Simulation summary

DFT-PBEsol gives Zn2In3 in P4/mbm a formation energy of 0.1 eV per atom.
BEEF-vdW gives monoclinic PdAu2Sn4 (110) in C2/m, #12 (11.7 Å thick film) a density of states within about 0.2 eV of the Fermi level of 0.427 states/eV per atom.
DFT-PBEsol predicts that hexagonal TiRuP (10-10) in P-62m, #189 (10.7 Å thick film) has a density of states within about 0.2 eV of the Fermi level of 0.829 states/eV per atom.
hybrid DFT (HSE06) predicts that a neutral Zr interstitial (Zr_i) in tetragonal LaZrGe in P4/nmm, #129 (cell size N_atoms = 24) has a density of states within about 0.4 eV of the Fermi level of 0.722 states/eV per atom.
PET-OMat-S (machine-learned potential) predicts that a neutral Li vacancy in LiCd2GaS4 in I-42m (32-atom cell, from the pure elements) has a formation energy of 3.0 eV.
TASK gives cubic BaCaMgMoO6 in F-43m, #216 a mean electron effective mass of 1.18 electron masses.
r2SCAN+SOC predicts that tetragonal Ti4WGe3 (101) in I4/mcm, #140 (6.8 Å thick film) has a work function of 3.9 eV.
EV93 predicts that a neutral missing S atom (V_S) (site 4 of 8) in monoclinic HfSn3S8 in Pm, #6 (cell size N_atoms = 24) has a calculated gap between filled and empty levels of 0.000 eV.